{"formula": "SrCaHgAs2(110) surface", "sg": "Cmc2_1", "case": "12.7 Å film", "xc": "HSE12s", "computed energy band gap [eV]": 1.05}
{"formula": "BaSbAs", "sg": "P3m1", "case": "Si_As center, 1 in 9", "xc": "DFT-r2SCAN", "unit-cell edge length a [Å]": 4.844, "lattice parameter c [Å]": 4.833, "mean dopant–neighbour distance over the 3 closest atoms [Å]": 2.683, "volume change per atom [%]": -0.256}
{"formula": "Au2Ag", "sg": "Fddd", "case": "Cd_Ag center, 1 in 8", "xc": "OFR2", "remark": "doubtful: it includes the strain energy of another functional's geometry", "substitutional energy [eV]": -0.37}
{"formula": "Zr5CN4(010) surface", "sg": "Immm", "case": "9.1 Å film", "xc": "r2SCAN+D3(BJ)-ATM", "surface energy per unit area [J/m^2]": 1.80}
{"formula": "Hf6CuAs2", "sg": "P-62m", "xc": "PET-OMat-S (machine-learned potential)", "minimum optical phonon frequency ω_min at the Γ point (imaginary modes negative) [cm^-1]": 90.11}
{"formula": "BaTlSb(10-10) surface", "sg": "P6_3mc", "case": "12.6 Å film", "xc": "DFT-PBEsol", "electron affinity (EA) [eV]": 2.92}
{"formula": "ordered Sr3In0.5Al0.5(100) surface", "sg": "I4/mmm", "case": "5.7 Å film", "xc": "DFT-PBEsol", "remark": "doubtful", "density of states within about 0.2 eV of the Fermi energy [states/eV per atom]": 0.964}
{"formula": "cuprite Cu2O", "case": "Sb_Cu center, 1 in 16", "xc": "DFT-r2SCAN", "maximum site-projected spin moment [μB]": 0.225}